Computed values

According to HSE06, Al in place of Ga with additional F near the interface of amorphous SiO2 atop amorphous InGaZnO4 in model 2 (6.4 Å into the amorphous InGaZnO4 from interface 1) (remark: one site in one model; includes a wider rearrangement of the stack; its depth differs with its charge; not checked against measurements) has a binding energy versus interstitial F 7.0 Å into amorphous InGaZnO4, positive if bound, EF at the center of the a-InGaZnO4 band gap of 0.17 eV.